First-principles data

BaSiH6 in #166, temperature: 600, doping: 21 by scattering in proportion to the density of states in r²SCAN with spin-orbit coupling → thermopower at 600 K for hole doping of 10²¹ cm⁻³ in the DOS scattering model 60 μV K⁻¹